crystal	symmetry	case	method	remark	result	experiment
NbMo3O8	Cmmm	-	r2SCAN meta-GGA	-	computed band gap Eg 0.0 eV	-
MnFeNi2	Cmmm	-	revTPSS	-	magnetic moment 0.0 Bohr magnetons per atom	-
Ag2Ni3	R-3m	-	EAM (force field)	-	average volume per atom 14 Å^3/atom	-
CoCuNiSn	F-43m	-	DFT (PBEsol)	-	volumetric mass density 9.717 g/cm^3; average nearest-neighbour interatomic distance 2.553 Å; cell parameter a 5.896 Å; average Co-site bond length (8 nearest neighbors) 2.553 Å	-
SnSiGe2	R3m	+2.4% biaxial strain in the (0001) plane, other dimensions held	DFT (PBE)	-	density of states N(E) averaged over approximately EF ± 0.2 eV 0.067 states/eV per atom; strain energy 11.72 meV/atom; mean in-plane stress σ∥ (positive = tensile) 2.991 GPa	-
GaAlNAs	Pmc2_1	-	DFT (PBE)	-	cell parameter a 3.567 Å; cell length b 6.263 Å; c 5.878 Å; volumetric mass density 4.695 g/cm^3; average nearest-neighbour interatomic distance 2.099 Å	-
rock-salt TiC	Fm-3m	+3% biaxial strain in the (111) plane, other dimensions held	DFT (PBEsol)	doubtful	⟨vF⟩ 5.142 10⁵ m/s	-
AlInN2	R-3m	same cell size and shape as ScInN2	RPBE	-	computed band gap Eg 0.4 eV	Al0.5In0.5N (alloy, wurtzite, P63mc): optical gap = 2.56 eV (film, sputtered on sapphire, degenerate n-type 10^20-10^21 cm-3, Burstein-Moss shifted)
BaMoS3	P6_3/mmc	biaxial ε∥ = -0.8%, (11-20) plane	DFT (PBEsol)	-	average volume per atom 22 Å^3/atom	-
CdZnSSe	P3m1	-	WC	-	average volume per atom 23 Å^3/atom	-
Mg3MnTe4	P-4m2	biaxial ε∥ = +2.25%, (001) plane	MACE-MPA-0 (machine-learned potential)	-	average volume per atom 35 Å^3/atom	-
β-silicon carbide	-	(110) biaxial strain, ε∥ = +3%, ε⊥ = 0	GW (G₀W₀@PBE)	-	computed band gap Eg 1.9 eV	unstrained SiC (3C, F-43m): band gap = 2.39 eV
Ga3AsSb2	Imm2	-	DFT (PBEsol)	-	average volume per atom 27 Å^3/atom	-
Al3NP2	C222	+2% uniaxial strain along [100]	PBE+D3	doubtful: the gap is so narrow that the bands may be crossed or inverted	computed band gap Eg 0.1 eV	-
magnesium chromite	Fd-3m	-0.8% [111] uniaxial strain	rigid-ion Morse (force field)	not the ground state	strain energy 0.497 meV/atom; stress along the uniaxial loading direction (positive for tension) -1.875 GPa	-
Sn2ZrHfO6	Pmm2	-	r2SCAN meta-GGA	doubtful	reciprocal of the direction-averaged inverse hole effective mass 0.542 m_0	-